DFT results

A freestanding 0.42 nm thick membrane with (110) surface orientation, made of zirconium trialuminide (space group I4/mmm) (D023 structure, 3 atomic layers, both faces Al-terminated, 300 K, current along [1-1-1]) was studied in RPBE on rescaled r2SCAN geometries (remark: not checked against measurements; partly reconstructed from the ideal cut), where its ballistic conductance per width equals 1.52 G₀/nm, its ballistic conductance per cross-sectional area equals 0.275 ×10¹⁵ S/m², its ratio to the bulk's ballistic conductance per area equals 0.902 and its ratio to the bulk's conductivity (at the same constant relaxation time) equals 0.518.

Within PBEsol on rescaled r2SCAN geometries, a freestanding 1.47 nm thick membrane with (100) surface orientation, made of Cu3Al (space group Pmmn) (with the a axis shorter than b, 7 atomic layers, 300 K, current along [010]) (remark: not checked against measurements) is found to have a ballistic conductance per width of 17.6 G₀/nm, a ballistic conductance per cross-sectional area of 0.931 ×10¹⁵ S/m², a ratio to the bulk's ballistic conductance per area of 0.969 and a ratio to the bulk's conductivity (at the same constant relaxation time) of 0.862.

Within r²SCAN, a freestanding 0.67 nm thick membrane with (101) surface orientation, made of Os2Al3 (space group I4/mmm) (11 atomic layers, both faces Al-terminated and cut 0.59 Å above the next Al layer, 300 K, current along [010]) (remark: not checked against measurements) is found to have a ballistic conductance per width of 4.91 G₀/nm, a ballistic conductance per cross-sectional area of 0.570 ×10¹⁵ S/m², a ratio to the bulk's ballistic conductance per area of 1.07 and a ratio to the bulk's conductivity (at the same constant relaxation time) of 0.598.

A freestanding 2.23 nm thick membrane with (0001) surface orientation, made of rhenium (space group P63/mmc) (10 atomic layers, 300 K, current along [1-100]) was studied in r²SCAN (remark: not checked against measurements), where its ballistic conductance per width (Fermi level shifted by -0.2 eV) equals 37.4 G₀/nm, its ballistic conductance per width (Fermi level shifted by -0.1 eV) equals 32.8 G₀/nm, its ballistic conductance per width (Fermi level shifted by +0.1 eV) equals 28.8 G₀/nm and its ballistic conductance per width (Fermi level shifted by +0.2 eV) equals 28.0 G₀/nm.

A freestanding 0.68 nm thick membrane with (111) surface orientation, made of platinum (space group Fm-3m) (3 atomic layers, with 7.5 H atoms/nm² adsorbed in an ordered layer on the top face, 300 K, current along [10-1]) was studied in r2SCAN on rescaled PBEsol geometries (remark: not checked against measurements), where its ballistic conductance per width (Fermi level shifted by -0.2 eV) equals 12.6 G₀/nm, its ballistic conductance per width (Fermi level shifted by -0.1 eV) equals 12.8 G₀/nm, its ballistic conductance per width (Fermi level shifted by +0.1 eV) equals 12.5 G₀/nm and its ballistic conductance per width (Fermi level shifted by +0.2 eV) equals 11.7 G₀/nm.

A freestanding 1.14 nm thick membrane with (110) surface orientation, made of tungsten disilicide (space group I4/mmm) (5 atomic layers, with 5.6 O atoms/nm² adsorbed in an ordered layer on the top face, 300 K, current along [1-1-1]) was studied in PBEsol + non-self-consistent spin-orbit coupling on rescaled r2SCAN geometries (remark: not checked against measurements), where its ballistic conductance per width equals 5.13 G₀/nm, its ballistic conductance per cross-sectional area equals 0.350 ×10¹⁵ S/m², its ratio to the bulk's ballistic conductance per area equals 2.14, its ratio to the bulk's conductivity (at the same constant relaxation time) equals 0.846 and its ratio to the clean film's ballistic conductance (along the same crystal direction) equals 0.871.

Within RPBE on rescaled r2SCAN geometries, a freestanding 1.11 nm thick membrane with (0001) surface orientation, made of molybdenum phosphide (space group P-6m2) (7 atomic layers, both faces Mo-terminated, with 5.5 Cl atoms/nm² adsorbed in an ordered layer on the top face, 300 K, current along [11-20]) (remark: not checked against measurements; the adsorbed atoms are so close that they probably repel and overlap) is found to have a ballistic conductance per width of 7.92 G₀/nm, a ballistic conductance per cross-sectional area of 0.548 ×10¹⁵ S/m², a ratio to the bulk's ballistic conductance per area of 0.907, a ratio to the bulk's conductivity (at the same constant relaxation time) of 0.388 and a ratio to the clean film's ballistic conductance (along the same crystal direction) of 0.858.

Within r²SCAN, a freestanding 1.13 nm thick membrane with (101) surface orientation, made of ditungsten nitride (space group I41/amd) (18 atomic layers, both faces W-terminated and cut 0.94 Å above the next N/W layer, 300 K, current along [1-1-1]) (remark: not checked against measurements; magnetic here, unlike the bulk, perhaps spuriously; functionals differ widely on its moments) is found to have a ballistic conductance per width (Fermi level shifted by -0.2 eV) of 5.56 G₀/nm, a ballistic conductance per width (Fermi level shifted by -0.1 eV) of 6.06 G₀/nm, a ballistic conductance per width (Fermi level shifted by +0.1 eV) of 5.54 G₀/nm and a ballistic conductance per width (Fermi level shifted by +0.2 eV) of 5.49 G₀/nm.

A freestanding 3.03 nm thick membrane with (10-10) surface orientation, made of tungsten carbide (space group P-6m2) (24 atomic layers, unlike faces with the top one C-terminated, 300 K, current along [1-210]) was studied in r²SCAN (remark: not checked against measurements; magnetic here, unlike the bulk, perhaps spuriously; functionals differ widely on its moments; another spin state competes), where its ballistic conductance per width (Fermi level shifted by -0.2 eV) equals 20.5 G₀/nm, its ballistic conductance per width (Fermi level shifted by -0.1 eV) equals 18.3 G₀/nm, its ballistic conductance per width (Fermi level shifted by +0.1 eV) equals 14.4 G₀/nm and its ballistic conductance per width (Fermi level shifted by +0.2 eV) equals 13.0 G₀/nm.

A freestanding 0.67 nm thick membrane with (010) surface orientation, made of nickel monosilicide (space group Pnma) (4 atomic layers, with 3.5 Cl atoms/nm² adsorbed in an ordered layer on the top face, 300 K, current along [001]) was studied in PBEsol on rescaled r2SCAN geometries (remark: not checked against measurements), where its ballistic conductance per width equals 2.97 G₀/nm, its ballistic conductance per cross-sectional area equals 0.346 ×10¹⁵ S/m², its ratio to the bulk's ballistic conductance per area equals 0.677, its ratio to the bulk's conductivity (at the same constant relaxation time) equals 0.338 and its ratio to the clean film's ballistic conductance (along the same crystal direction) equals 0.712.

Within RPBE on rescaled r2SCAN geometries, a freestanding 0.73 nm thick membrane with (100) surface orientation, made of PtAl (space group P213) (6 atomic layers, both faces Al/Pt-terminated and cut 0.92 Å above the next Al/Pt layer, with 4.2 O atoms/nm² adsorbed in an ordered layer on the top face, 300 K, current along the less conductive in-plane <100> axis) (remark: not checked against measurements) is found to have a ballistic conductance per width (Fermi level shifted by -0.2 eV) of 3.42 G₀/nm, a ballistic conductance per width (Fermi level shifted by -0.1 eV) of 3.16 G₀/nm, a ballistic conductance per width (Fermi level shifted by +0.1 eV) of 2.36 G₀/nm and a ballistic conductance per width (Fermi level shifted by +0.2 eV) of 1.88 G₀/nm.

Within RPBE on rescaled PBEsol geometries, a free-standing 0.79 nm thick (0001) film of Co (space group P63/mmc) (4 atomic layers, with 9.6 F atoms/nm² adsorbed in an ordered layer on the top face, 300 K, current along [1-100]) (remark: not checked against measurements; a lower magnetic state may have been missed) is found to have a ballistic conductance per width (Fermi level shifted by -0.2 eV) of 9.92 G₀/nm, a ballistic conductance per width (Fermi level shifted by -0.1 eV) of 9.73 G₀/nm, a ballistic conductance per width (Fermi level shifted by +0.1 eV) of 11.0 G₀/nm and a ballistic conductance per width (Fermi level shifted by +0.2 eV) of 11.5 G₀/nm.